formula & symmetry & theory & total magnetic moment per atom [μB per atom] \\
\hline
Si2BC2P & Cmc21 & r2SCAN meta-GGA & 0.00 \\